* K3SbS4 (space group Cmc21): r²SCANh energy of formation -1.09 eV per atom
* Al4BaSe7 (space group Pc, no. 7), at the r2SCAN+rVV10 geometry: PBE0 theoretical least direct gap 4.02 eV